## BiO$_6$Sr$_2$Ta (space group C2/m, No. 12)
r²SCAN results
mean distance from Sr to its 5 nearest neighbours: 2.563 Å